DFT results

Crystal & System & Method & Remark & Result \\
\hline
aqueous cleavage of the Si-N bond of Si(NHSiH3)2F-NHSiH3 (a cluster model of silicon nitride) by H2O2 (keeping its O-O bond) & 3 additional explicit water molecules, 1 M etchant, associative mechanism & ωB97M-V/SMD//B3LYP-D4 & this method missed its lab check; in ωB97M-V/SMD it lies below a neighboring minimum, so is no barrier from that side & Gibbs energy of the first transition state relative to the separated reactants (Si-O forms and H transfer, 25 °C) 57.5 kJ/mol; Gibbs energy of the second transition state relative to the separated reactants (H transfer, 25 °C) 60.5 kJ/mol \\
oxidation of the germanium model compound GeH(GeH$_3$)F–GeH$_3$ at its Ge–Ge bond with AcOOH in water & stepwise oxidative pathway, 1 M etchant, 3 added explicit waters & LC-ωPBE-D3(BJ)/SMD//B3LYP-D4 & this method missed its lab check; in ωB97M-V/SMD it lies below a neighboring minimum, so is no barrier from that side & Gibbs energy of the first transition state relative to the separated reactants (Ge-O forms and 2 H transfers, 25 °C) 57.6 kJ/mol \\
the aqueous cleavage of the Si-Si bond of SiF-Si across the dimer of a nine-atom cage cut from Si(100) and capped with H (a cluster model of silicon) by F⁻ & 3 further explicit waters, etchant at 1 mol/L, associative path & LC-ωPBE-D3(BJ)/SMD//B3LYP-D4 & this method missed its lab check; in ωB97M-V/SMD it lies below a neighboring minimum, so is no barrier from that side & Gibbs energy of the first transition state relative to the separated reactants (Si-F forms, 25 °C) 34.1 kJ/mol \\
wet-etch step in which aqueous OH⁻ breaks the Si-Ge bond of the SiGe cluster model SiH$_2$F-GeH$_3$ & 3 additional explicit water molecules, 1 M etchant, associative mechanism & DLPNO-CCSD(T)/CBS//B3LYP-D4 plus ωB97M-V/SMD solvation & this method missed its lab check; no saddle was found, so a constrained structure stands in for it; in ωB97M-V/SMD it lies below a neighboring minimum, so is no barrier from that side & Gibbs energy of the first transition state relative to the separated reactants (Si-O forms and H transfer, 25 °C) 32.4 kJ/mol \\
the aqueous cleavage of the B-O bond of B(OH)2-OH by H2O2 (keeping its O-O bond) & 3 further explicit waters, etchant at 1 mol/L, associative path & DLPNO-CCSD(T)/CBS//B3LYP-D4 plus ωB97M-V/SMD solvation & this method missed its lab check; in ωB97M-V/SMD it lies below a neighboring minimum, so is no barrier from that side & Gibbs energy of the first transition state relative to the separated reactants (B-O forms and H transfer, 25 °C) 67.7 kJ/mol; Gibbs energy of the second transition state relative to the separated reactants (H transfer, 25 °C) 61.3 kJ/mol \\
Si-Si bond oxidation by H$_2$O$_2$ in water (silicon cluster model Si(OH)F$_2$-SiH$_3$) & stepwise oxidative pathway, 1 M etchant, 3 added explicit waters & ωB97M-V/C-PCM//B3LYP-D4 & this method missed its lab check; in ωB97M-V/SMD it lies below a neighboring minimum, so is no barrier from that side & Gibbs energy of the first transition state relative to the separated reactants (Si-O forms and H transfer, 25 °C) 45.5 kJ/mol \\
HF-mediated Ge–O bond cleavage of GeH$_3$-OH in water & 3 additional explicit water molecules, 1 M etchant, associative mechanism & ωB97M-V/C-PCM//B3LYP-D4 & this method missed its lab check; in ωB97M-V/SMD it lies below a neighboring minimum, so is no barrier from that side & Gibbs energy of the first transition state relative to the separated reactants (Ge-F forms and 2 H transfers, 25 °C) 68.9 kJ/mol; Gibbs energy of the second transition state relative to the separated reactants (2 H transfers, 25 °C) 68.0 kJ/mol \\
acid-hydrolytic rupture of the Si–N linkage of Si(NHSiH$_3$)$_2$(NH$_2$)-NH$_2$ (a molecular model of silicon nitride) by H$_3$O⁺ in aqueous media & 3 additional explicit water molecules, 1 M etchant, associative mechanism & PBE0-D3(BJ)/SMD//B3LYP-D4 & this method missed its lab check; the vibrations don't confirm a saddle & Gibbs energy of the first transition state relative to the separated reactants (Si-O forms, 25 °C) 6.4 kJ/mol \\
hydrolytic cleavage of the Si-C bond in aqueous Si(OSiH$_3$)(OH)$_2$-CH$_3$ (a cluster representing a low-k OSG dielectric) & associative pathway in pure water, 3 extra explicit H2O & DLPNO-CCSD(T)/CBS//B3LYP-D4 plus ωB97M-V/SMD solvation & this method missed its lab check; in ωB97M-V/SMD it lies below a neighboring minimum, so is no barrier from that side & Gibbs energy of the first transition state relative to the separated reactants (Si-O forms and 2 H transfers, 25 °C) 115.5 kJ/mol \\
Si–H bond-breaking reaction of SiH$_2$F-H with water in the aqueous phase & associative pathway in pure water, 3 extra explicit H2O & ωB97M-V/C-PCM//B3LYP-D4 & this method missed its lab check; no saddle was found, so a constrained structure stands in for it; in ωB97M-V/SMD it lies below a neighboring minimum, so is no barrier from that side & Gibbs energy of the first transition state relative to the separated reactants (Si-O forms, 25 °C) 20.7 kJ/mol \\
aqueous cleavage of the Si-O bond of Si(OH)2-O in the ring Si(OH)2O(SiH2O)2 (a cluster model of strained SiO2) by acid hydrolysis with H3O⁺ & 3 additional explicit water molecules, 1 M etchant, associative mechanism & LC-ωPBE-D3(BJ)/SMD//B3LYP-D4 & this method missed its lab check; in ωB97M-V/SMD it lies below a neighboring minimum, so is no barrier from that side; probably too high, as the hydronium must stay beside the bond & Gibbs energy of the first transition state relative to the separated reactants (Si-O forms, 25 °C) 73.2 kJ/mol; Gibbs energy of the second transition state relative to the separated reactants (H transfer, 25 °C) 91.1 kJ/mol; Gibbs energy of the third transition state relative to the separated reactants (Si-O breaks and H transfer, 25 °C) 94.1 kJ/mol \\
aqueous cleavage of the Si-H bond of Si(OSiH3)(SiH3)2-H (a cluster model of silicon's native oxide) by water & associative pathway in pure water, 3 extra explicit H2O & PBE0-D3(BJ)/SMD//B3LYP-D4 & this method missed its lab check; in ωB97M-V/SMD it lies below a neighboring minimum, so is no barrier from that side & Gibbs energy of the first transition state relative to the separated reactants (Si-O forms and 2 H transfers, 25 °C) 87.1 kJ/mol \\
splitting of the germanium–hydrogen bond of GeH$_2$(SiH$_3$)–H (a cluster mimicking SiGe) by the OH⁻ anion in water & extra explicit H2O: 3, etchant: 1 mol/L, pathway: direct, no adduct & ωB97M-V/C-PCM//B3LYP-D4 & this method missed its lab check; no saddle was found, so a constrained structure stands in for it & Gibbs energy of the first transition state relative to the separated reactants (Ge-O forms and Ge-H breaks, 25 °C) 121.9 kJ/mol \\
oxidation by aqueous H$_2$O$_2$ of the Si–H bond in SiGe modeled as a Si(GeH$_3$)$_2$(OH)–H cluster & stepwise oxidative pathway, 1 M etchant, 3 added explicit waters & ωB97M-V/C-PCM//B3LYP-D4 & this method missed its lab check; in ωB97M-V/SMD it lies below a neighboring minimum, so is no barrier from that side & Gibbs energy of the first transition state relative to the separated reactants (Si-O forms and H transfer, 25 °C) 81.9 kJ/mol \\
aqueous-phase breaking of the Si-H bond of Si(OH)F$_2$-H by the F⁻ ion & 3 additional explicit water molecules, 1 M etchant, associative mechanism & ωB97M-V/C-PCM//B3LYP-D4 & this method missed its lab check; no saddle was found, so a constrained structure stands in for it & Gibbs energy of the first transition state relative to the separated reactants (Si-F forms, 25 °C) 21.8 kJ/mol \\
H$_3$PO$_4$-mediated Si–O bond scission in the SiO$_2$ model cluster Si(OSiH$_3$)(OH)$_2$-OSiH$_3$ in water & 3 additional explicit water molecules, 1 M etchant, associative mechanism & ωB97M-V/SMD//B3LYP-D4 & this method missed its lab check; in ωB97M-V/SMD it lies below a neighboring minimum, so is no barrier from that side & Gibbs energy of the first transition state relative to the separated reactants (Si-O forms and H transfer, 25 °C) 53.5 kJ/mol; Gibbs energy of the third transition state relative to the separated reactants (Si-O breaks, 25 °C) 55.0 kJ/mol \\
the aqueous oxidation of the Si-Sb bond of SiH2(OH)-SbH2 (a cluster model of antimony-doped silicon) by H2O2 & 3 further explicit waters, etchant at 1 mol/L, multistep oxidation & r²SCAN-D4/SMD//B3LYP-D4 & this method missed its lab check; in ωB97M-V/SMD it lies below a neighboring minimum, so is no barrier from that side & Gibbs energy of the first transition state relative to the separated reactants (Si-O forms and H transfer, 25 °C) 58.3 kJ/mol \\
the aqueous cleavage of the Si-Sn bond of SiF3-SnH3 (a cluster model of SiGeSn) by HF2⁻ & 3 further explicit waters, etchant at 1 mol/L, associative path & LC-ωPBE-D3(BJ)/SMD//B3LYP-D4 & this method missed its lab check; no saddle was found, so a constrained structure stands in for it & Gibbs energy of the first transition state relative to the separated reactants (Si-F forms, 25 °C) 26.7 kJ/mol \\
Ge–Si oxidation reaction between HO$_2$⁻ and the Ge(SiH$_3$)$_2$F–SiH$_3$ molecular cluster model of SiGe in aqueous solution & stepwise oxidative pathway, 1 M etchant, 3 added explicit waters & LC-ωPBE-D3(BJ)/SMD//B3LYP-D4 & this method missed its lab check; no saddle was found, so a constrained structure stands in for it & Gibbs energy of the first transition state relative to the separated reactants (Si-O forms, 25 °C) 24.4 kJ/mol \\
aqueous-phase breaking of the Si-H bond of SiF$_3$-H by the F⁻ ion & 3 additional explicit water molecules, 1 M etchant, associative mechanism & DLPNO-CCSD(T)/CBS//B3LYP-D4 plus ωB97M-V/SMD solvation & this method missed its lab check; no saddle was found, so a constrained structure stands in for it & Gibbs energy of the first transition state relative to the separated reactants (Si-F forms, 25 °C) 32.7 kJ/mol \\
cleavage of the Ge–Ge bond in GeH$_2$(OH)-GeH$_3$ (Ge cluster model) by F⁻ in aqueous solution & 3 additional explicit water molecules, 1 M etchant, associative mechanism & LC-ωPBE-D3(BJ)/SMD//B3LYP-D4 & this method missed its lab check; no saddle was found, so a constrained structure stands in for it & Gibbs energy of the first transition state relative to the separated reactants (Ge-F forms, 25 °C) 101.7 kJ/mol \\
aqueous-phase oxidation of SiHF$_2$-SiH$_3$ (a model cluster for silicon) by HO$_2$⁻ at the Si-Si bond & stepwise oxidative pathway, 1 M etchant, 3 added explicit waters & LC-ωPBE-D3(BJ)/SMD//B3LYP-D4 & this method missed its lab check; no saddle was found, so a constrained structure stands in for it; in ωB97M-V/SMD it lies below a neighboring minimum, so is no barrier from that side & Gibbs energy of the first transition state relative to the separated reactants (Si-O forms, 25 °C) 15.7 kJ/mol \\
aqueous cleavage of the Si-O bond of Si(CH2NH2)(OH)2-OSiH3 (a cluster model of a low-k film or a silane's monolayer) by acid hydrolysis with H3O⁺ & 3 additional explicit water molecules, 1 M etchant, associative mechanism & ωB97M-V/C-PCM//B3LYP-D4 & this method missed its lab check; in ωB97M-V/SMD it lies below a neighboring minimum, so is no barrier from that side & Gibbs energy of the first transition state relative to the separated reactants (Si-O forms and 2 H transfers, 25 °C) -15.7 kJ/mol; Gibbs energy of the second transition state relative to the separated reactants (Si-O breaks and H transfer, 25 °C) -13.8 kJ/mol \\
aqueous cleavage of the Si-As bond of Si(OH)3-AsH2 (a cluster model of arsenic-doped silicon) by water & associative pathway in pure water, 3 extra explicit H2O & r²SCAN-D4/SMD//B3LYP-D4 & this method missed its lab check; in ωB97M-V/SMD it lies below a neighboring minimum, so is no barrier from that side & Gibbs energy of the first transition state relative to the separated reactants (Si-O forms, 25 °C) 58.0 kJ/mol; Gibbs energy of the third transition state relative to the separated reactants (2 H transfers, 25 °C) 47.6 kJ/mol \\
acidic Si–O hydrolysis (cluster: Si(OH)$_2$F-OSiH$_3$, model for: SiO$_2$, etchant: aq. H$_3$O⁺) & 3 additional explicit water molecules, 1 M etchant, associative mechanism & LC-ωPBE-D3(BJ)/SMD//B3LYP-D4 & this method missed its lab check; in ωB97M-V/SMD it lies below a neighboring minimum, so is no barrier from that side; probably too high, as the hydronium must stay beside the bond & Gibbs energy of the first transition state relative to the separated reactants (Si-O forms, 25 °C) 62.0 kJ/mol \\
Si-Cl cleavage in Si(SiH$_3$)$_3$-Cl by F⁻ (halogen-etched Si cluster model, aqueous) & 2 additional explicit water molecules, 1 M etchant, associative mechanism & ωB97M-V/C-PCM//B3LYP-D4 & this method missed its lab check; no saddle was found, so a constrained structure stands in for it; in ωB97M-V/SMD it lies below a neighboring minimum, so is no barrier from that side & Gibbs energy of the first transition state relative to the separated reactants (Si-F forms, 25 °C) 28.5 kJ/mol \\
cleavage of the Si–C bond in SiF$_3$-CH$_3$, a molecular model of low-k organosilicate glass, by the F⁻ ion in water & 2 additional explicit water molecules, 1 M etchant, associative mechanism & PBE0-D3(BJ)/SMD//B3LYP-D4 & this method missed its lab check; no saddle was found, so a constrained structure stands in for it; in ωB97M-V/SMD it lies below a neighboring minimum, so is no barrier from that side & Gibbs energy of the first transition state relative to the separated reactants (Si-F forms, 25 °C) 32.7 kJ/mol \\
HF-mediated Si–Ge bond scission in the SiGe model cluster SiHF$_2$-GeH$_3$ in water & 3 additional explicit water molecules, 1 M etchant, associative mechanism & DLPNO-CCSD(T)/CBS//B3LYP-D4 plus ωB97M-V/SMD solvation & this method missed its lab check; in ωB97M-V/SMD it lies below a neighboring minimum, so is no barrier from that side & Gibbs energy of the first transition state relative to the separated reactants (Si-F forms and H transfer, 25 °C) 33.7 kJ/mol \\
oxidative attack of aqueous H$_2$O$_2$ on the Si–C bond of the SiF$_3$-CH$_3$ cluster used to model a low-κ organosilicate & stepwise oxidative pathway, 1 M etchant, 3 added explicit waters & DLPNO-CCSD(T)/CBS//B3LYP-D4 plus ωB97M-V/SMD solvation & this method missed its lab check; in ωB97M-V/SMD it lies below a neighboring minimum, so is no barrier from that side & Gibbs energy of the first transition state relative to the separated reactants (Si-O forms and H transfer, 25 °C) 62.1 kJ/mol \\
H$_2$SO$_4$-mediated Si–O bond scission in the SiO$_2$ model cluster Si(OH)$_3$-OSiH$_3$ in water & reactants plus 3 explicit H2O, preformed etchant complex conc. 1 M, associative mechanism & ωB97M-V/C-PCM//B3LYP-D4 & this method missed its lab check; in ωB97M-V/SMD it lies below a neighboring minimum, so is no barrier from that side & Gibbs energy of the first transition state relative to the separated reactants (Si-O forms and 2 H transfers, 25 °C) 49.0 kJ/mol \\
H$_2$SO$_4$-assisted Si(NH$_2$)$_2$F-NHSiH$_3$ + H2O reaction (aqueous Si–N cleavage, silicon nitride cluster model) & reactants plus 3 explicit H2O, preformed etchant complex conc. 1 M, associative mechanism & ωB97M-V/C-PCM//B3LYP-D4 & this method missed its lab check; in ωB97M-V/SMD it lies below a neighboring minimum, so is no barrier from that side & Gibbs energy of the first transition state relative to the separated reactants (Si-O forms, 25 °C) 2.8 kJ/mol; Gibbs energy of the fourth transition state relative to the separated reactants (H transfer, 25 °C) -77.2 kJ/mol; Gibbs energy of the eighth transition state relative to the separated reactants (H transfer, 25 °C) -102.3 kJ/mol \\
the aqueous cleavage of the Si-H bond of Si(OSiH3)(SiH3)2-H (a cluster model of silicon's native oxide) by F⁻ & 3 further explicit waters, etchant at 1 mol/L, associative path & r²SCAN-D4/SMD//B3LYP-D4 & this method missed its lab check; no saddle was found, so a constrained structure stands in for it & Gibbs energy of the first transition state relative to the separated reactants (Si-F forms, 25 °C) 44.5 kJ/mol \\